* magnesium niobium molybdenum oxide MgNbMoO6 (P4_2nm): r²SCAN+U mass per unit volume 5.08 g/cm3